{"compound": "α-quartz SiO2", "space_group": "P3221", "system": "Pd on Si's site, net spin 1 μB at charge +1 and 2 μB at charge 0", "method": "HISS", "remark": "the spin is unsure; a lower state was found; such values missed their lab check", "E(q = +1, Req of q = 0) − E(q = +1, Req of q = +1) [eV]": 0.94, "Huang–Rhys factor on the q = +1 potential energy surface, starting from the q = 0 structure": 28, "effective harmonic phonon energy of the q = +1 potential energy curve in the +1/0 configuration coordinate diagram [meV]": 24, "E(q = 0, Req of q = +1) − E(q = 0, Req of q = 0) [eV]": 1.14, "Huang–Rhys factor on the q = 0 potential energy surface, starting from the q = +1 structure": 29, "effective harmonic phonon energy of the q = 0 potential energy curve in the +1/0 configuration coordinate diagram [meV]": 30}
{"compound": "asymmetric 68° boundary between (2̄ 1 1 3)- and (2̄ 1 1 8̄)-terminated grains of hcp Ru", "method": "r2SCAN", "remark": "not checked against measurements", "excess energy of the grain boundary per unit area [J/m²]": 2.13}
{"compound": "indium gallium zinc oxide InGaZnO₄", "space_group": "P2/m", "system": "S-on-O substitution, with its cations ordered, on the O site with 1 Ga + 3 In neighbours at a mean 2.15 Å, net spin 1 μB at charge +5 and 0 μB at charge +4, in a metastable form at charge +4", "method": "DD-r2SCAN", "remark": "it has rearranged away from the named sites; one charge is never the lowest (negative U); an unsure charge correction; such values missed their lab check", "Eem for electron capture at q = +5 (vertical, if radiative) [eV]": 1.53, "vertical photoionisation energy for hole release from charge state +5 [eV]": 2.55}
{"compound": "uncovered Mo(110) surface", "system": "reaction InMe3 → InMe2* + Me* (dissociative adsorption), 1.12 nm² cell", "method": "r2SCAN+rVV10", "remark": "not checked against measurements", "product energy referenced to the separated reactants, at the energetically preferred site found [eV]": -3.34}
{"compound": "amorphous HfO₂ film surface with an areal OH density of 6.7/nm²", "system": "reaction [C6H6N]* + Hf(MeCp)2Me2 → Me* + [C6H6N]Hf(MeCp)2Me (Hf(MeCp)2Me2 = dimethylbis(methylcyclopentadienyl)hafnium) at a full inhibitor layer of aniline (bound by aniline + OH* → C6H6N* + H2O; 4.2 per nm²), less one molecule per cell,, 1.19 nm² cell", "method": "r2SCAN+rVV10", "remark": "not checked against measurements; one patch of a glass that a learned potential made", "reaction energy to the adsorbed products, relative to the separated reactants [eV]": -0.53, "reaction energy from the separated reactants to the separated products [eV]": 0.65}
{"compound": "Si(111) with a monolayer of H (one on each outermost Si atom)", "system": "etch step (*Si)GeHCl2 + H2O(g) → *SiH + GeHCl2(OH)(g) (H2O breaking the last Ge-Si back bond), 1.15 nm² cell", "method": "HSE06-D3(BJ)//r2SCAN+rVV10 with a CCSD(T) cluster correction", "remark": "r2SCAN+rVV10 missed its lab check on barriers", "ΔE‡ relative to the adsorbed reactants [eV]": 2.30, "TS energy relative to isolated reactants [eV]": 2.09, "reverse barrier height measured from the adsorbed product state [eV]": 1.99}
{"compound": "OH-terminated m-ZrO₂(1̄11) (4.5 bridging OH nm⁻²)", "system": "surface O atom (bonded to 2 H and Zr; donating an H bond to O; 0.9 Å above the adsorbate-free surface's top heavy atom) beside reacted MeSO3H (split into CH3O3S (on Zr) and H (on O)), coverage 0.75 per nm²", "method": "HSE06 ΔSCF on r2SCAN+rVV10 geometries", "remark": "its lab check passed, but had no case like this; other products may be lower", "O 1s core ionization energy (relative to the vacuum level of the surface with no adsorbate, calibrated using one experimental peak) [eV]": 538.72, "O 1s binding energy shift relative to the substrate peak [eV]": 4.09}